Computed values

When Ni<sub>4</sub>PtCo (C2/m) is calculated with MACE-MPA-0 (machine-learned potential), the lowest optical phonon frequency at Γ (imaginary shown as negative) is 124.2 cm-1.
We ran r2SCAN on Si (C2/m) (+3.6% biaxial strain in the (010) plane) and found that its lowest optical phonon frequency at Γ (imaginary shown as negative) is 111.3 cm-1.
When NiPt<sub>2</sub>CoW<sub>2</sub> (P4mm) is calculated with PBEsol, the lowest optical phonon frequency at Γ (imaginary shown as negative) is 77.02 cm-1.
When ordered GaTe<sub>0.5</sub>S<sub>0.5</sub> (P4/mmm) (on the lattice of Al2TeS) is calculated with PET-OMat-S (machine-learned potential), the lowest optical phonon frequency at Γ (imaginary shown as negative) is -129.7 cm-1.
When GaNiPtIr (P4/nmm) is calculated with MACE-MPA-0 (machine-learned potential), the lowest optical phonon frequency at Γ (imaginary shown as negative) is 58.77 cm-1.
We ran PBEsol on TiCo2Sn (P4/mmm) (+1% biaxial strain in the (001) plane) and found that its lowest optical phonon frequency at Γ (imaginary shown as negative) is 135.1 cm-1.
When ordered Ba<sub>0.5</sub>Sr<sub>0.5</sub>CoRh<sub>2</sub>In<sub>4</sub> (P2/m) is calculated with PET-OMat-S (machine-learned potential), the lowest optical phonon frequency at Γ (imaginary shown as negative) is 50.40 cm-1.
We ran SevenNet-l3i5 (machine-learned potential) on Ta3Mn5Co3Zn (P3m1) and found that its lowest optical phonon frequency at Γ (imaginary shown as negative) is 65.57 cm-1.
When Ga1 Mg4 Pb1 Pt2 (P6̄m2) is calculated with MACE-MPA-0 (machine-learned potential), the lowest optical phonon frequency at Γ (imaginary shown as negative) is 14.17 cm-1.
We ran r2SCAN on GaCuClBr<sub>3</sub> (P1) and found that its lowest optical phonon frequency at Γ (imaginary shown as negative) is 40.06 cm-1.
We ran SevenNet-l3i5 (machine-learned potential) on Co<sub>2</sub>Pt<sub>5</sub>Zr (I4/mmm) and found that its lowest optical phonon frequency at Γ (imaginary shown as negative) is 53.14 cm-1.
We ran PBEsol on SnGa<sub>2</sub>CdAs<sub>4</sub> (I-42m) and found that its lowest optical phonon frequency at Γ (imaginary shown as negative) is 53.94 cm-1.
We ran GFN1-xTB (tight binding) on Al<sub>5</sub>InP<sub>5</sub>Sb (Cm) and found that its lowest optical phonon frequency at Γ (imaginary shown as negative) is 32.68 cm-1.
We ran PET-OMat-S (machine-learned potential) on Ni<sub>2</sub>MgSi<sub>3</sub> (I4/mmm) and found that its lowest optical phonon frequency at Γ (imaginary shown as negative) is 67.57 cm-1.
When CdAg<sub>2</sub>SiO<sub>4</sub> (I-4) is calculated with MACE-MPA-0 (machine-learned potential), the lowest optical phonon frequency at Γ (imaginary shown as negative) is 12.73 cm-1.
When AuPd<sub>5</sub> (P4/mmm) is calculated with PBEsol, the lowest optical phonon frequency at Γ (imaginary shown as negative) is 64.17 cm-1.
When Bi2RuTiO6 (C2/m) is calculated with MACE-MPA-0 (machine-learned potential), the lowest optical phonon frequency at Γ (imaginary shown as negative) is -213.8 cm-1.
We ran PBEsol on Mo<sub>4</sub>V<sub>9</sub> (R-3m) and found that its lowest optical phonon frequency at Γ (imaginary shown as negative) is 87.27 cm-1.
When Hf2Nb3CrN6 (P3m1) is calculated with MACE-MPA-0 (machine-learned potential), the lowest optical phonon frequency at Γ (imaginary shown as negative) is 70.87 cm-1.
We ran vdW-DF2 on AlSc<sub>2</sub>YC (P4/mmm) and found that its lowest optical phonon frequency at Γ (imaginary shown as negative) is 125.1 cm-1.
When Ru<sub>3</sub>Ti<sub>5</sub> (P4/mmm) is calculated with PBEsol, the lowest optical phonon frequency at Γ (imaginary shown as negative) is 86.00 cm-1.
We ran PBEsol on VRh2 (I4/mmm) and found that its lowest optical phonon frequency at Γ (imaginary shown as negative) is 112.2 cm-1.
We ran MACE-MPA-0 (machine-learned potential) on PbIr<sub>3</sub>Ca<sub>2</sub> (R-3m) and found that its lowest optical phonon frequency at Γ (imaginary shown as negative) is 29.92 cm-1.
When FeTi2Si2 (P4/mbm) is calculated with SevenNet-0 (machine-learned potential), the lowest optical phonon frequency at Γ (imaginary shown as negative) is 109.4 cm-1.